DFT results

## solid Hf(C14H24N)(C7H7) (C14H24N has SMILES Cc1c(C(C)(C)C)[n-]c(C(C)(C)C)c1C, C7H7 has SMILES C1=CC=C[CH-]C=C1), molecular crystal, space group P212121, 4 formula units per primitive cell, hypothetical packing copied from the Zr analogue
r2SCAN-D4//rev-vdW-DF2 results
remark: the same calculation in rev-vdW-DF2 missed its lab check on differences between like compounds
static sublimation energy (no vibrations): 110.2 kJ/mol
sublimation enthalpy at 298 K (estimated as the static energy minus 2RT): 105.2 kJ/mol
D4 dispersion part of the static sublimation energy: 75.4 kJ/mol

## clean NiAl(110) slab, O atom (bonded to C, and to Al of the surface) of intact adsorbed EtCOOH, surface coverage 1.08 nm⁻²
PBEsol ΔSCF on r2SCAN+rVV10 geometries results
remark: not checked against measurements
core-level O 1s binding-energy shift (relative to O bonded to C in gaseous EtCOOH, after adding the adsorbate-free surface's work function): -0.56 eV

## the reaction CH3OH* → CH3* + OH* on Al/Co-terminated CoAl(110)
harmonic transition-state theory on r2SCAN+rVV10//rev-vdW-DF2 results
remark: the same calculation in rev-vdW-DF2 missed its lab check on barriers; the energy of spin polarization is rev-vdW-DF2's; the program warned about an electronic state; the slab's lower magnetic state isn't used
log10 of the forward rate constant in s⁻¹ (200 °C): 1.1
log10 of the forward rate constant in s⁻¹ (300 °C): 3.2
log10 of the forward rate constant in s⁻¹ (400 °C): 4.7
log10 of the backward rate constant in s⁻¹ (300 °C, per site at unit coverages): -11.3
log10 of the reaction probability per collision from the gas (300 °C): -7.3

## m-ZrO$_2$(-111) hydroxylated with 4.5 bridging OH nm⁻², H2 adsorbed on a full inhibitor layer of aniline (bound by aniline + OH* → C6H6N* + H2O; 2.3 per nm²), 1.33 nm² periodic slab model
transition-state theory on HSE06-D3(BJ)//r2SCAN+rVV10 results
remark: r2SCAN+rVV10 missed its lab check on layers' densities and losses
log10 of the rate constant of molecular desorption in s⁻¹ (150 °C): 12.8
log10 of the rate constant of molecular desorption in s⁻¹ (250 °C): 12.8
log10 of the rate constant of molecular desorption in s⁻¹ (350 °C): 12.9
log10 of the rate constant of molecular desorption in s⁻¹ (450 °C): 12.9

## bare Mo(110) slab, surface Mo atom (bonded to 10 Mo, and to N of the adsorbate; 0.1 Å above the adsorbate-free surface's top heavy atom; one of 2 alike) beside intact adsorbed N2, surface coverage 0.89 nm⁻²
PBEsol ΔSCF on r2SCAN+rVV10 geometries results
core-level Mo 3d5/2 binding energy (from the Fermi level, calibrated to one measured line): 227.92 eV
core-level Mo 3d5/2 binding-energy shift (relative to the substrate's own line): 0.03 eV

## dangling bond of Si3≡Si• type near the Si(001)/SiO$_2$ interface, 0.7 Å into the Si from interface 2, total charge 0, reaction: Si-H → bare Si + H on a nearby anion
r²SCAN results
remark: one path at one site in one model; the end is hardly a minimum; the same calculation in HSE06 missed its lab check
reverse barrier: 0.01 eV
reaction energy (final less initial state): 2.34 eV

## OH-covered (0001) face of α-Al$_2$O$_3$ bearing 15.3 bridging OH groups per square nanometre, ordered monolayer of the silanetriol C18H40O3Si (O-H* + R-Si(OH)3 → O-Si(OH)2R* + H2O, R = octadecyl), 5.11 molecules/nm², 1 per cell
r2SCAN+rVV10 on rev-vdW-DF2 geometries results
remark: not checked against measurements; the silanes aren't cross-linked
reaction energy per molecule (from the uncoated surface and the gas, negative if favourable): -1.35 eV

## zinc-blende AlP (space group F-43m), interstitial W
HSE06 results
remark: a lower state may be missing; this method missed its lab check on levels
zero phonon line (hole capture at charge 0): 1.35 eV
relaxation energy (hole capture at charge 0): 0.19 eV
mean phonon energy (hole capture at charge 0): 45 meV
lower bound on the Huang Rhys factor (hole capture at charge 0): 4.2
classical barrier to nonradiative capture (hole capture at charge 0): 1.79 eV
emission peak if radiative (hole capture at charge 0): 1.16 eV

## gas-phase reaction GeF2Cl2 → GeFCl2 + F
a collision-limit estimate on ωB97M-V//PBE0-D3(BJ) results
remark: not checked against measurements
log10 of an upper bound on the high-pressure rate constant in s⁻¹ (200 °C): -37.3
log10 of an upper bound on the high-pressure rate constant in s⁻¹ (300 °C): -27.7
log10 of an upper bound on the high-pressure rate constant in s⁻¹ (400 °C): -21.0

## wurtzite CdS, titanium-on-cadmium substitution
r2SCAN+rVV10 with HSE06 band edges results
remark: this method missed its lab check
highest stable charge: 2 e
lowest stable charge: 0.00 e

## C$_2$H$_6$/RhAl(110) with mixed Al/Rh termination
rev-vdW-DF2 results
remark: this method missed its lab check
adsorption energy (negative if bound): -0.25 eV
formation energy (against CH4(g) and H2(g)): 0.47 eV

## isolated neutral S–Sr atom pair, zero of energy at infinitely separated atoms, lowest electronic state obtained
scalar-relativistic Hartree-Fock results
remark: not checked against measurements
interaction energy (0.5 Å apart): 1199.3 eV
interaction energy (0.6 Å apart): 681.5 eV
interaction energy (0.7 Å apart): 426.0 eV
interaction energy (0.8 Å apart): 282.3 eV
interaction energy (0.9 Å apart): 190.5 eV
interaction energy (1 Å apart): 128.3 eV